[r²SCAN+rVV10 with independent particles and HSE06's gap, at 589 nm] MoTiO4F2 in P2_1/m, #11, gap: HSE06, wavelength: 589, thickness: 500: refractive index at 589 nm (for photon energies below the direct gap) = 2.22, birefringence at 589 nm (if below the direct band gap) = 0.210
[r²SCAN with independent particles and HSE06's gap, at 589 nm] corundum-type Nb2Mg4O9, gap: HSE06, wavelength: 589, thickness: 500: refractive index at 589 nm (for photon energies below the direct gap) = 2.00, birefringence at 589 nm (if below the direct band gap) = 0.073
[r²SCAN with independent particles and G0W0's gap, at 589 nm] AuCs2I in Fm-3m, #225, gap: G0W0, wavelength: 589, thickness: 500: refractive index at 589 nm (for photon energies below the direct gap) = 1.94, birefringence at 589 nm (if below the direct band gap) = 0.000